Computed values

MgLa₂HfO₆ (space group C2/m, No. 12); r2SCAN; volume: 13.1 A^3/atom